First-principles data

At the PBEsol on r2SCAN geometries level, Ti migration by the vacancy mechanism in Zr [P63/mmc] (on Zr's site, paired with a vacancy of Zr) (remark: not checked against measurements) shows a migration barrier (within the (001) plane) of 0.82 eV, a upper bound on the migration barrier (in all three dimensions) of 0.92 eV, a top of the highest hop in which the guest moves (above the lowest guest-vacancy pair) of 0.82 eV and a solute-vacancy binding energy (positive if they attract) of 0.01 eV.
At the DFT-PBEsol level, Ru SIA diffusion along the Σ3(111)[1$\bar{1}$0] STGB of CsCl-type RuAl (remark: not checked against measurements) shows a migration barrier (along [1-10]) of 2.08 eV, a migration barrier (along [11-2]) of 2.08 eV, a migration barrier in the easiest direction minus the bulk's of 2.01 eV and a migration barrier in the easiest direction minus the bulk's, plus the segregation energy of -2.43 eV.
At the rev-vdW-DF2 level, diffusion of the Si vacancy along the coincidence interface of Pnma NiSi(010) with two sheets of graphene (matched at 4:21 surface cells, rotated by 12.6°, graphene strained by 2.4% and 1%) (remark: the same calculation in r2SCAN missed its lab check; an idealized interface) shows a migration barrier (along [100]) of 1.21 eV, a migration barrier (along [00-1]) of 1.21 eV, a migration barrier in the easiest direction minus the bulk's of 0.28 eV and a migration barrier in the easiest direction minus the bulk's, plus the segregation energy of -0.92 eV.
At the DFT (r2SCAN) level, the vacancy in tungsten [Im$\bar{3}$m, cubic] (remark: this method missed its lab check on diffusion in compounds, but not in pure metals) shows a migration barrier of 1.88 eV and an activation energy of diffusion, formation plus migration of 5.50 eV.
According to HSE06 on r2SCAN geometries, interstitial Al diffusion in zirconium diboride [P6/mmm, hexagonal] (remark: not checked against measurements; a lower path may be missing; a hybrid on so coarse a k-mesh is unreliable in a metal) has a migration barrier (in all three dimensions) of 4.37 eV.
At the hybrid DFT (HSE06) level, interstitial In diffusion in β-silicon nitride (path: the lowest for long-range travel along one line, charge +1) (remark: not checked against measurements) shows a migration barrier of 0.05 eV, a migration volume (positive if pressure raises the barrier) of 0.0 Å³, a slope of the migration barrier with tensile biaxial strain in the (001) plane of -5 meV/% and a slope of the migration barrier with tensile strain under uniaxial stress along [100] of -1 meV/%.
According to RPBE, Pd migration by the vacancy mechanism in hcp Ru [P63/mmc] (path: the lowest for long-range travel, on Ru's site, paired with a vacancy of Ru) has a migration barrier of 2.24 eV.
At the DFT (r2SCAN) level, interstitial Ge diffusion in carbon [Fd$\bar{3}$m, cubic] (path: the lowest for long-range travel, charge +2) shows a migration barrier of 5.21 eV.
At the DFT-PBEsol level, Si migration by the interstitial mechanism in HfO2 [Pca21] (path: the lowest for long-range travel along one line, charge 0) (remark: not checked against measurements) shows a migration barrier of 1.54 eV.
According to RPBE, an Au vacancy defect in AlAu [P2$_{1}$/m, monoclinic] (cell with β = 92°) (remark: the same calculation in r2SCAN missed its lab check on diffusion in compounds; a lower path may exist; the path runs obliquely to this direction) has a migration barrier (across (100)) of 1.08 eV, an activation energy of diffusion, formation plus migration (across (100), stoichiometric crystal at 300 °C) of 1.73 eV, a migration barrier (across (001)) of 1.08 eV and an activation energy of diffusion, formation plus migration (across (001), stoichiometric crystal at 300 °C) of 1.73 eV.
According to RPBE, the Mo vacancy on Si-terminated A15 Mo3Si(210) (ideal cut, lowest-energy termination) (remark: the same calculation in r2SCAN missed its lab check on pure metals' adatoms; this ideal face wouldn't be stable in equilibrium) has a migration barrier (along [001]) of 1.41 eV.
According to hybrid DFT (HSE06), H migration by the interstitial mechanism in zinc-blende InP [F-43m] (path: the lowest for long-range travel, charge +1) has a migration barrier of 1.01 eV.
At the DFT (r2SCAN) level, interstitial Na diffusion in 4H-silicon carbide [P6$_{3}$mc, hexagonal] (path: the lowest for long-range travel within one plane, charge +1) (remark: not checked against measurements) shows a migration barrier of 2.83 eV, a migration volume (positive if pressure raises the barrier) of 3.3 Å³, a slope of the migration barrier with tensile biaxial strain in the (001) plane of 110 meV/%, a slope of the migration barrier with tensile strain under uniaxial stress along [100] (minimum over orientations) of 31 meV/% and a slope of the migration barrier with tensile strain under uniaxial stress along [100] (maximum over orientations) of 55 meV/%.
At the PBEsol on r2SCAN geometries level, Ti diffusion via vacancies in ditungsten carbide [P$\bar{3}$1m, trigonal] (on W's site, paired with a vacancy of W) (remark: not checked against measurements; activation energies built on it missed their lab check) shows a migration barrier (along [001]) of 3.07 eV, a upper bound on the migration barrier (in all three dimensions) of 3.29 eV and a top of the highest hop in which the guest moves (above the lowest guest-vacancy pair) of 2.19 eV.
According to RPBE on r2SCAN geometries, In migration by the vacancy mechanism in TiSi2 [Fddd] (on Si's site, paired with a vacancy of Si, axes a < b < c) (remark: not checked against measurements; activation energies built on it missed their lab check) has a migration barrier (within the (001) plane) of 0.91 eV, a upper bound on the migration barrier (in all three dimensions) of 1.05 eV and a top of the highest hop in which the guest moves (above the lowest guest-vacancy pair) of 0.84 eV.
At the DFT-PBEsol level, a Ti vacancy defect in titanium trialuminide [I4/mmm, tetragonal] (D022 structure) (remark: the same calculation in r2SCAN missed its lab check on diffusion in compounds) shows a migration barrier (in the basal plane) of 2.72 eV and an activation energy of diffusion, formation plus migration (in the basal plane, stoichiometric crystal at 300 °C) of 4.19 eV.